Computed values

According to r²SCAN+rVV10, SrZnBi2 (space group I4/mmm) has a bulk modulus B of 39 GPa.

According to r²SCAN+U, Cr(BF₄)F (space group C2/c) has a bulk modulus B of 13 GPa.